{"formula": "Li4Ti5O12", "sg": "Imma", "xc": "HSE06", "formation energy [eV/atom]": -3.0}
{"formula": "GaAlSb2", "sg": "I-42d", "xc": "HSE06", "formation energy [eV/atom]": -0.3}
{"formula": "Ti4Au8N3", "sg": "P-3m1", "xc": "r²SCAN", "formation energy [eV/atom]": -0.9}
{"formula": "Ba3H5I", "sg": "Cmcm", "xc": "r²SCAN", "formation energy [eV/atom]": -0.9}
{"formula": "Heusler HoPd2Pb", "xc": "r²SCAN", "formation energy [eV/atom]": -0.8}
{"formula": "ScPaHf23Si7O64", "sg": "P1", "case": "no spin", "xc": "r²SCAN", "formation energy [eV/atom]": -3.6}
{"formula": "Sc2AsS", "sg": "P63/mmc", "xc": "r²SCAN", "formation energy [eV/atom]": -1.8}
{"formula": "Ni2ThO4", "sg": "P4/nmm", "xc": "r2SCAN+U", "formation energy [eV/atom]": -2.4}